PBE+D3(BJ) predicts that Ge_{Bi} in BiSbS₂I₂ (#26) (on 1 of 4 sublattice sites) has a substitution energy of 1.1 eV. PET-OMAD-S+D3(BJ) (machine-learned potential) gives SnHfS₂Se₂ (#6) (remark: without LO-TO splitting) a top optical phonon of 315 cm⁻¹.